When the Ru2ThSi2(001) surface [I4/mmm] is calculated with r2SCAN, the work function is 2.36 eV.